Calculated properties

SrIrIn4 in Pmma, r2SCAN structure, axes b < c < a | LAK | resistivity–mean free path product for transport along a, constant-λ approximation: 37.3 ×10⁻¹⁶ Ω m² | ρ₀λ product along b (constant mean free path approximation): 21.2 ×10⁻¹⁶ Ω m² | product of bulk resistivity and electron mean free path for current along c, with constant mean free path: 39.3 ×10⁻¹⁶ Ω m² | resistivity × mean free path (constant MFP, based on direction-averaged conductivity): 30.2 ×10⁻¹⁶ Ω m²
Lu2Ni2In in P4/mbm, r2SCAN structure | r2SCAN+SOC | resistivity–mean free path product for transport along a, constant-λ approximation: 19.6 ×10⁻¹⁶ Ω m² | product of bulk resistivity and electron mean free path for current along c, with constant mean free path: 12.6 ×10⁻¹⁶ Ω m² | resistivity × mean free path (constant MFP, based on direction-averaged conductivity): 16.6 ×10⁻¹⁶ Ω m²
ZrNi4Zn in F-43m, r2SCAN-relaxed structure | LAK | ρλ at constant λ: 15.5 ×10⁻¹⁶ Ω m²
Lu2Ir3Si5 in Ibam, geometry optimized at the r²SCAN level, axis convention c < a < b | r2SCAN+SOC | resistivity–mean free path product for transport along a, constant-λ approximation: 36.8 ×10⁻¹⁶ Ω m² | ρ₀λ product along b (constant mean free path approximation): 33.9 ×10⁻¹⁶ Ω m² | product of bulk resistivity and electron mean free path for current along c, with constant mean free path: 36.2 ×10⁻¹⁶ Ω m² | resistivity × mean free path (constant MFP, based on direction-averaged conductivity): 35.6 ×10⁻¹⁶ Ω m²
Ni3Sn in Pmmn, crystal structure from r2SCAN, cell edges a, c, b in order of increasing length | HSE | resistivity–mean free path product for transport along a, constant-λ approximation: 8.63 ×10⁻¹⁶ Ω m² | ρ₀λ product along b (constant mean free path approximation): 12.8 ×10⁻¹⁶ Ω m² | product of bulk resistivity and electron mean free path for current along c, with constant mean free path: 9.35 ×10⁻¹⁶ Ω m² | resistivity × mean free path (constant MFP, based on direction-averaged conductivity): 9.96 ×10⁻¹⁶ Ω m²
tetragonal Mo2B in I4/mcm, r2SCAN structure | r²SCAN (remark: the lattice has imaginary phonons at 295 K in one or more functionals) | resistivity–mean free path product for transport along a, constant-λ approximation: 8.41 ×10⁻¹⁶ Ω m² | product of bulk resistivity and electron mean free path for current along c, with constant mean free path: 6.58 ×10⁻¹⁶ Ω m² | resistivity × mean free path (constant MFP, based on direction-averaged conductivity): 7.70 ×10⁻¹⁶ Ω m²
CaPdAl in Pbcm, r2SCAN structure, axes c < a < b | HSE | resistivity–mean free path product for transport along a, constant-λ approximation: 41.2 ×10⁻¹⁶ Ω m² | ρ₀λ product along b (constant mean free path approximation): 14.5 ×10⁻¹⁶ Ω m² | product of bulk resistivity and electron mean free path for current along c, with constant mean free path: 21.3 ×10⁻¹⁶ Ω m² | resistivity × mean free path (constant MFP, based on direction-averaged conductivity): 21.4 ×10⁻¹⁶ Ω m²
Li2RhIn in F-43m, r2SCAN-relaxed structure | LAK | ρλ at constant λ: 10.5 ×10⁻¹⁶ Ω m²